First-principles data

When a surface Hf atom (bonded to 6 O, and to O of the adsorbate; 1.1 Å below the adsorbate-free surface's top heavy atom) beside intact adsorbed MeOH on pristine (001) facet of m-HfO₂ (adsorbate coverage of 0.95 per nm²) is calculated with HSE06 ΔSCF on r2SCAN+rVV10 geometries (remark: its lab check passed, but had no case like this; the surface is metastable, as it has a lower form; its calibration, in a metal, may not carry over; at best metastable, as a reacted form is lower; less sure for a transition metal in a compound), the EB(Hf 4f7/2) (adsorbate-free surface E_vac = 0, calibrated to one experimental line) is 22.23 eV.